VPd3 (Pm-3m), (111) surface / r2SCAN / WF 4.7 eV
CdGa4As4Se (#160), temperature: 300 / r2SCAN / lattice thermal conductivity κL in the c direction at 300 K from the phonon BTE with the r2SCAN functional 6.04 W/(m K)
CaAgAs2 (#62) / r2SCAN / r2SCAN superconducting gap anisotropy on the Fermi surface 47 % / ξ0 (clean limit, r2SCAN) 163 nm / λL (clean limit, r2SCAN) 89 nm / r2SCAN product λ⟨ω²⟩ of EPC constant and mean square phonon frequency 120 meV² / ω_log (r2SCAN) 11.2 meV
C6H2F4 (tetrafluorobenzene) (#14) / the Bethe-Salpeter equation for an X-ray absorption spectrum (on r2SCAN's bands) (remark: at one of C's 3 sites) / BSE-calculated cross-section σ at the first peak of the carbon K-edge NEXAFS spectrum 5.20 Mb